First-principles data

Calculations on Mg2MnAu3Sb3 in I-4m2 with r2SCAN+DMFT at 600 K with a fixed double counting yield a resistivity's change with a tenth of the assumed scattering rate of 33 % and a paramagnet's electronic thermal conductivity at 600 K by DMFT of 5.3 W/(m K).